Q: What does DFT (r2SCAN) give for orthorhombic AlLa₆Si₂ (Immm)?
A: The mean Bader effective charge Q_B of La is 0.84 e, the mean Bader effective charge Q_B of Al is -1.90 e and the mean Bader effective charge Q_B of Si is -1.56 e.

Q: What does DFT (r2SCAN) give for LiLuPdSi (F-43m)?
A: The average electron effective mass is 0.44 m0.

Task: estimate the DFT (r2SCAN) result for RbSr2PuO5 (Immm).
Answer: electron effective mass for density of states calculations 23 m0, effective DOS N_c (T = 300 K) 2.7e+21 cm^-3, energy separation to the next conduction band of the same spin 0.10 eV, valence-band hole effective mass 3.7 m0, hole density-of-states effective mass 4.6 m0 and effective density of states in the valence band at 300 K 2.5e+20 cm^-3

Q: What does r2SCAN+rVV10 give for Ba6Pt2Br3Cl (C2/m)?
A: The average Bader volume per Ba atom is 30.4 Å3, the average Bader volume per Pt atom is 42.5 Å3, the average Bader volume per Br atom is 42.0 Å3 and the average Bader volume per Cl atom is 34.1 Å3.

Task: estimate the r2SCAN+U result for monoclinic NpBaLi₂F₈ (C2).
Answer: barium electric field gradient (V_zz) -9.05 ×10²¹ V/m², EFG asymmetry parameter η at the Ba site 0.20, Ba quadrupolar coupling magnitude 51.7 MHz and position of the highest-frequency peak in the barium NQR spectrum 26.0 MHz

Q: What does r2SCAN+rVV10 give for trigonal AcSrTlBr₆ (P3̄1c)?
A: The E_f is -1.98 eV atom⁻¹.

Q: What does DFT (r2SCAN) give for monoclinic Al₂Au₄Hf₃ (C2/m)?
A: The 5d-projected local density of states at the Fermi level per eV per hafnium atom is 0.99, the 5d-projected local density of states at the Fermi level per eV per gold atom is 0.12 and the 3p-projected local density of states at the Fermi level per eV per aluminum atom is 0.31.

Task: estimate the r2SCAN+rVV10 result for Fr2NbOCl5 (I4mm).
Answer: cell volume per atom 30.1 Å³ per atom